Calculations on a Cl atom (bonded to W, and to 2 Rh of the surface; Cl-W 2.59 Å, Cl-surface Rh 2.49 to 2.52 Å) of intact adsorbed WOCl4 on clean Rh(111) surface (adsorbate coverage of 1.01 per nm²) with r2SCAN ΔSCF on r2SCAN+rVV10 geometries (remark: not checked against measurements; partly dissociated, with a bond stretched by over 18%; at best metastable, as a reacted form is lower) yield a ΔBE(Cl 2p3/2) vs. Cl bonded to W in WOCl$_{4}$(g) (adsorbate-free surface work function Φ added) of -2.13 eV, a Cl 2p3/2 BE shift, initial-state part (adsorbate-free surface WF added, reference: Cl bonded to W in gas-phase WOCl$_{4}$) of 0.63 eV and a Cl 2p3/2 BE shift due to final-state effects, referenced to Cl bound to W in WOCl$_{4}$ vapor (WF of the adsorbate-free surface added to the BE) of -2.76 eV.
Calculations on interstitial H near the SiO$_{2}$/Si$_{0.5}$Ge$_{0.5}$(001) interface, with the Si$_{0.5}$Ge$_{0.5}$ strained to Si (distance to interface 1 = 0.6 Å, in a-SiO$_{2}$, CN(Si) = 2 at q = +1, CN(Si) = 1 at q = -1) with HSE (remark: one site in one model; its rebonding leaves an atom further out short of a bond) yield a net spin magnetic moment in charge state 0 of 1 μB, a shortest bond length of the H atom, to Si, charge state 0 of 1.493 Å, an IAO charge of the H atom, charge state 0 of -0.09 e and a largest Hirshfeld-projected spin on any one atom, an Ge atom, charge state 0 of 0.45 μB.
Calculations on Mg-substituted ZnS in the zinc blende structure, with a Mg cation site fraction of 50% (cell and ions relaxed to zero stress, single Zn$_{24}$Mg$_{24}$S$_{48}$ SQS cell) with r2SCAN+rVV10 yield an average effective coordination number of Zn of 4.0, an average bond length l$_{av}$ of Zn of 2.342 Å, an average effective coordination number of Mg of 4.0, an average bond length l$_{av}$ of Mg of 2.430 Å, an average effective coordination number of S of 4.0 and an average bond length l$_{av}$ of S of 2.382 Å.
Calculations on a carbon–lanthanum defect pair (C$_{Al}$–La$_{Al}$) in alpha-Al$_{2}$O$_{3}$ (charge -1, atom: O with 1 C at 1.38 Å, 2 Al at 1.95 Å and 1 La at 2.20 Å, 1.4 Å from the defect) with PBEsol ΔSCF on r2SCAN geometries (remark: such values missed their lab check) yield an E$_{B}$(O 1s) − E$_{B}$(O 1s, perfect crystal) of 0.71 eV.
Calculations on a Si₂O≡Si• defect at the SiO$_{2}$/Si$_{0.75}$Ge$_{0.25}$(001) interface, Si$_{0.75}$Ge$_{0.25}$ pseudomorphic to Si (0.7 Å into the Si0.75Ge0.25 from interface 2, total charge -1, reaction: Si-H → bare Si + H in a nearby bond) with HISS (remark: one path at one site in one model; more than one step, with one saddle converged; the same calculation in HSE06 missed its lab check) yield an energy of the transition state relative to the neutral passivated site alone and an electron at the conduction edge of Si0.75Ge0.25 of 3.44 eV.
Calculations on an O atom (bonded to 2 In and 1 Ga; 2.98 Å from the defect) at an O vacancy holding one H (charge -1; as H on metal; the missing O was bonded to 2 In and 1 Ga; nearest metals Ga at 1.8 Å, In at 2.0 Å, In at 2.4 Å, In at 3.4 Å and In at 3.5 Å) in amorphous In-Ga oxide (In:Ga = 2:1) with LAK on r2SCAN geometries (remark: such values missed their lab check; a learned potential made the glass; it may ionize in a larger cell; metals trap two of the electrons, and in HSE06 such forms are almost never as stable as charge +1; includes a lasting rearrangement of the glass) yield a ¹⁷O C_Q of 3.52 MHz.
Calculations on a Ga atom (neighbours O at 1.87, 1.88 and 1.90 Å; nearest metal Ga at 2.86 Å; 1.7 Å from the defect) with the most spin in its sphere at an O vacancy with one H 2.9 Å away (charge 0; as H on metal; the missing O was bonded to 3 Ga; the metals nearest to the vacant site are Ga at 1.7 Å, Ga at 1.8 Å, Ga at 2.2 Å, Ga at 3.4 Å and Ga at 3.4 Å) in amorphous GaZnO_x (Ga/Zn = 5/1) with LAK on r2SCAN geometries (remark: a learned potential made the glass; this form is never the stable one in HSE06) yield a s-orbital spin population in the atom's PAW sphere of 0.123 electrons, a l = 1 projected spin population in the atom's PAW augmentation sphere of 0.108 electrons and an atomic d spin population ρ$_{d}$ within the PAW radius of 0.010 electrons.
Calculations on a germanium–scandium defect pair (Ge$_{Zr}$–Sc$_{Zr}$) in monoclinic ZrO$_{2}$ (charge 0, spin 1/2, about C1 symmetry, nucleus: Zr with 7 O at 2.04 to 2.32 Å, 3.68 Å from the atom with the most spin) with DD-PBE0 on HSE06 geometries (remark: a lower, rearranged state exists; the isotropic part is numerically unsure by about 3 MHz; the isotropic part lacks core polarization) yield a ⁹¹Zr isotropic hyperfine coupling constant of 2.44 MHz.
Calculations on a C atom (in C5H9N2, which has no bond to the surface; bonded to 3 H and N; C-N 1.45 Å) of reacted 1,3-dimethylimidazol-2-ylidene (turned into C5H9N2 (with H from the slab, with no bond to the surface)) on amorphous SiO2 with 2.1 OSiMe3 and 2.1 OH per nm² (coverage 0.69 per nm²) with HSE06 ΔSCF on r2SCAN+rVV10 geometries (remark: its lab check passed, but had no case like this; one small patch, and a learned potential made the glass; the surface is metastable, as it has a lower form; other products may be lower) yield a C 1s core ionization energy (relative to the vacuum level of the surface with no adsorbate, calibrated using one experimental peak) of 292.39 eV.
Calculations on WF6 adsorbed on Si-terminated tetragonal WSi2(112) precovered with 6.4 Cl per nm² (1.24 nm² cell) with rev-vdW-DF2 (remark: the surface itself rearranges; the layer has a lower arrangement that the search missed; may include a further rebuilding of the surface) yield a longest W–F bond in the adsorbed species of 1.86 Å.
Calculations on sodium diffusion via vacancies in Ti$_{2}$N in P4$_{2}$/mnm, no. 136 (substituting for Ti, as a complex with a vacant Ti site) with r²SCAN (remark: not checked against measurements; activation energies built on it missed their lab check) yield an activation energy for migration in the [001] direction of 2.39 eV, an upper bound on the 3D migration barrier of 2.67 eV and a maximum saddle-point energy of the dopant-moving jumps, with the lowest dopant–vacancy pair as zero of 0.83 eV.
With r²SCAN, we obtain for a vanadium dopant on a gallium site in zinc-blende GaP (total spin moment of 2 μB in the 0 charge state and 3 μB in the -1 charge state) (remark: such energies were too low in their lab check) a vertical luminescence energy for conduction-band electron capture, initial defect charge 0 of 0.24 eV, a vertical optical transition energy for electron ionization at q = -1 of 0.58 eV, a vertical transition energy for radiative hole capture, initial charge state -1 of 1.27 eV and a vertical photoionisation energy for hole release from charge state 0 of 1.61 eV.
Calculations on a single Re adatom at a B-type step on Re(0001) with r2SCAN+rVV10 (remark: this method missed its lab check on metal adatoms) yield a step-foot adsorption energy, E$_{ads}$ = E(slab+atom) − E(slab) − E(atom) of -7.068 eV.
With RPBE//r2SCAN+rVV10, we obtain for the reaction N(g) → N(surface) on initially bare NiSi(010), in the setting Pnma, whose b is the shortest axis, after adsorbing 10.6 N per nm² (1.13 nm² cell) (remark: not checked against measurements; a rebuilt layer, which a real surface needn't reach; the starting surface has a lower form) a mean ΔE$_{rxn}$ from zero up to this coverage of -5.34 eV.
Calculations on gaseous Ti(NHMe)4 (name: tetrakis(methylamido)titanium) with binary-encounter-Bethe (BEB) theory on G0W0 levels//ωB97X-D3(BJ) (remark: not checked against measurements) yield a total electron-impact ionization cross section at 10 eV of 0.955 Å², a total electron-impact ionization cross section at 12 eV of 2.41 Å², a total electron-impact ionization cross section at 15 eV of 5.35 Å², a total electron-impact ionization cross section at 20 eV of 11.5 Å², a total electron-impact ionization cross section at 30 eV of 20.1 Å² and a total electron-impact ionization cross section at 50 eV of 27.0 Å².
Calculations on the SiCl$_{2}$SiCl$_{3}$–Cl bond-breaking step Si$_{2}$Cl$_{6}$* → SiCl$_{2}$SiCl$_{3}$* + Cl* on Si-terminated TaSi$_{2}$(10$\bar{1}$2) with 6.5 CH$_{3}$ nm⁻² preadsorbed (1.53 nm² surface supercell) with harmonic transition-state theory on r2SCAN+rVV10//rev-vdW-DF2 (remark: the same calculation in rev-vdW-DF2 missed its lab check on clean surfaces' barriers; the surface itself rearranges; the barrier may be too low, as DFT didn't follow the whole path; may be too fast, as any rise to the separated fragments isn't counted) yield a log₁₀ of the forward rate constant k$_{f}$ (s⁻¹) at 200 °C of 4.2, a log₁₀ of the forward rate constant k$_{f}$ (s⁻¹) at 300 °C of 5.8, a log₁₀ of the forward rate constant k$_{f}$ (s⁻¹) at 400 °C of 6.9 and a log10(s$_{r}$) at 300 °C, with s$_{r}$ the reactive sticking coefficient without blocking by the layer of -6.7.
Calculations on a single V adatom on monolayer MoTe$_{2}$ with HSE06+D3(BJ)//r2SCAN+rVV10 (remark: the same calculation in r2SCAN+rVV10 missed its lab check on metal adatoms) yield an adsorption energy relative to the free atom (negative = bound) of -1.781 eV.
Calculations on an O atom (bonded to 4 In; 3.27 Å from the defect) at an O vacancy (charge +2; the missing O was bonded to 4 In; nearest metals In at 2.1 Å, In at 2.1 Å, In at 2.6 Å, In at 3.0 Å and In at 3.5 Å) in amorphous In$_{2}$O$_{3}$ with r²SCAN (remark: not checked against measurements; a learned potential made the glass; without the cell's charged background, about 0.2 eV higher per unit of positive charge; with the core hole its sign may differ) yield an O 1s binding energy shift in the initial-state approximation, relative to the O mean in the pristine film of 0.46 eV and an initial-state O 1s core-level shift (CLS) from the same atom's binding energy in the pristine structure of 0.23 eV.
With HSE06 ΔSCF, we obtain for an O atom (bonded to 3 Al at 1.78 to 2.08 Å; 1.9 Å from the defect's centre; 2.5 Å into the amorphous Al2O3 from the interface at the C face (000-1) of 4H-SiC) at an O vacancy (charge +2; 2.1 Å into the amorphous Al2O3 from the interface at the C face (000-1) of 4H-SiC) in a stack of heterostructure of Al$_{2}$O$_{3}$ on 4H-SiC with (0001) substrate orientation (remark: atoms' shifts narrowly missed their lab check; one small model of the interface; includes a wider rearrangement of the stack) a ΔE$_{B}$(O 1s) relative to the same atom in the defect-free system of 0.97 eV.
Calculations on an O atom (bonded to 3 Ga; 2.98 Å from the defect) at interstitial H (charge -1; as H on metal; nearest metals Ga at 1.6 Å, Ga at 2.5 Å, Ga at 3.0 Å, Ga at 3.2 Å and Ga at 3.3 Å) in amorphous Ga$_{2}$O$_{3}$ with r²SCAN (remark: such values missed their lab check; a learned potential made the glass; usually not the lowest form at this charge; includes a lasting rearrangement of the glass) yield a ¹⁷O C_Q of 5.44 MHz and an asymmetry parameter η of the electric field gradient tensor of 0.24.
With PBEsol ΔSCF on r2SCAN+rVV10 geometries, we obtain for a Zr atom (bonded to 4 Cl, and to 5 Cu of the surface) of intact adsorbed ZrCl4 on clean Cu(100) surface (adsorbate coverage of 0.99 per nm²) (remark: its lab check passed, but had no case like this; its calibration, in a metal, may not carry over; less sure for a transition metal in a compound) a Zr 3d5/2 binding energy (referenced to the Fermi level, calibrated to one measured line) of 180.36 eV.
Calculations on the band of the symmetric Si-O stretch of O bonded to C and Si (mixed with the motion of the slab's own bonds; the lower in wavenumber of 2 such; one mode per cell) at the reacting site after the step N-H* + Si(nPr)(OMe)3 → N-Si(nPr)(OMe)2* + MeOH on (0001)-oriented β-Si$_{3}$N$_{4}$ with 6.0 NH$_{2}$ and 6.0 NH surface species per nm² (1.5 nm² supercell) with GGA-PBEsol (remark: not checked against measurements; the product may have lower forms; less sure, as it couples to atoms that were held; rough, from few k-points) yield an IR intensity per cell summed over both in-plane directions of 51 km/mol.
Calculations on a rhodium dopant on a germanium site (Rh$_{Ge}$) in zinc-blende Ge$_{0.5}$Si$_{0.5}$ (ordered approximant, zero net defect charge, unpaired electrons: 1) with r2SCAN + T-matrix and Boltzmann transport (remark: this method missed its lab check; leaves out scattering by the defect's spin or reorientation; rough, as its electronic state depends on the k-points; the real, disordered material conducts heat much less well) yield a number density of defects degrading the 300 K lattice thermal conductivity by 10% of 6e+17 cm^-3 and a number density of defects degrading the 300 K lattice thermal conductivity by 50% of 1.8e+19 cm^-3.
Calculations on a Ga atom (bonded to 4 O; 3.61 Å from the defect) at interstitial H (charge -1; as a hydroxyl; nearest metals In at 2.6 Å, In at 2.6 Å, Zn at 2.8 Å, In at 2.9 Å and Zn at 3.1 Å) in amorphous mixed oxide of indium, gallium and zinc in the atomic proportions 2:1:2 with r²SCAN (remark: not checked against measurements; a learned potential made the glass; it may ionize in a larger cell; metals trap two of the electrons, and in HSE06 such forms are almost never as stable as charge +1; without the cell's charged background, about 0.2 eV higher per unit of positive charge; with the core hole its sign may differ) yield a Ga 1s binding energy shift in the initial-state approximation, relative to the Ga mean in the pristine film of -0.23 eV and an initial-state Ga 1s core-level shift (CLS) from the same atom's binding energy in the pristine structure of -0.31 eV.
With transition-state theory on HSE06//r2SCAN+rVV10 with r2SCAN+rVV10's prefactor, we obtain for a single Rh adatom on monolayer WS$_{2}$ (remark: the same calculation in r2SCAN+rVV10 missed its lab check on barriers) a single-path hopping rate in the most favorable direction at 25 °C of 120 s⁻¹, a single-path hopping rate in the most favorable direction at 100 °C of 17000 s⁻¹, a single-path hopping rate in the most favorable direction at 250 °C of 4.9e+06 s⁻¹ and a single-path hopping rate in the most favorable direction at 400 °C of 1.1e+08 s⁻¹.
With HSE06 on r2SCAN geometries, we obtain for silicon-doped AlP (F-43m) with a dopant concentration of 7.6×10²⁰ atoms/cm³ (3.12% of the aluminum replaced) (neutral dopants arranged periodically, fixed undoped r2SCAN cell, without spin-orbit interaction) (remark: not checked against measurements) a Fermi velocity relative to that of the undoped band, corrected for supercell zone folding of 0.97, a Bloch character of the unfolded band at the Fermi energy of 94 %, a Si character of the band at the Fermi surface of 5.4 % and a contribution of the replaced host atom to the band at the Fermi surface before doping of 1.7 %.
With RPBE on PBEsol geometries, we obtain for substitutional Os (Ta site) at the 1/2⟨111⟩ dislocation of screw character in Ta in Im$\bar{3}$m, no. 229 (b = 1/2⟨111⟩, line direction ⟨111⟩, defect spacing of 8.5 Å along the line) (remark: the same calculation in r2SCAN missed its lab check; only the best place tried, as it's hardly bound or is repelled) an E$_{b}$ to the dislocation, positive if attractive of -0.03 eV.
With r2SCAN on r2SCAN+rVV10 geometries, we obtain for a surface Zn atom (bonded to 4 O, and to O of the adsorbate; 1.2 Å below the adsorbate-free surface's top heavy atom) beside reacted H2O2 (split into HO2 (on Zn) and H (on O)) on ZnO(0001) (wurtzite, hydroxylated, 5.6 bridging OH/nm²) (adsorbate coverage of 0.92 per nm²) (remark: the slab has an unscreened polarization field; other products may be lower) a Bader atomic charge q(Zn) in the electronic ground state of 1.33 e and a final-state partial charge on Zn from Bader analysis, including the charge of the core hole of 1.91 e.
Calculations on the second intermediate formed when F⁻ cleaves the Si-Si bond of Si(SiH$_{3}$)(OH)$_{2}$-SiH$_{3}$ (cluster model of silicon) in water (4 further explicit waters, etchant at 1 mol/L, associative path; at this point: with the bond broken and a new group on the center) with ωB97M-V/SMD//B3LYP-D4 yield an IAO atomic charge at the Si centre of 1.59 e, a leaving Si atom charge (IAO) of -0.24 e and a bond order (Wiberg) of the new Si–F linkage of 0.60.
With binary-encounter-Bethe (BEB) theory on G0W0 levels//ωB97X-D3(BJ), we obtain for gaseous BCl3(NHMe2) (name: trichloro(dimethylamine)boron) (remark: not checked against measurements) a total electron-impact ionization cross section at 12 eV of 0.617 Å², a total electron-impact ionization cross section at 15 eV of 2.96 Å², a total electron-impact ionization cross section at 20 eV of 7.68 Å², a total electron-impact ionization cross section at 30 eV of 14.4 Å², a total electron-impact ionization cross section at 50 eV of 19.9 Å² and a total electron-impact ionization cross section at 70 eV of 20.8 Å².
Calculations on interstitial nickel (Ni$_{i}$) in wurtzite GaN in P6$_{3}$mc, no. 186 (charge state 0, defect concentration 1×10²⁰ cm⁻³, orientational average) with PBEsol (partly with r2SCAN force constants) + T-matrix and Boltzmann transport (remark: the same calculation in r2SCAN missed its lab check; rough, as an atom is too loosely held to be harmonic) yield a lattice thermal conductivity κ$_{L}$ at 200 K of 86.9 W/m·K, a lattice thermal conductivity κ$_{L}$ at 400 K of 62.6 W/m·K and a lattice thermal conductivity κ$_{L}$ at 600 K of 48.9 W/m·K.
Calculations on Rh at the coincidence interface of Cu(111) with bcc Ta(110) (one solute per 0.78 nm² of interface, lattice-matched at 14:10 surface cells with a 10.2° twist, mismatch strain of 3.1% and -2.7% taken up by Ta) with GGA-PBEsol (remark: the same calculation in r2SCAN missed its lab check; an idealized interface, with no sites tried inside the Ta; the conductor would break within itself first) yield a Rice-Wang embrittlement energy per solute atom, signed negative for embrittlers and positive for cohesion enhancers, solute ending up on the Ta fracture surface of 0.06 eV.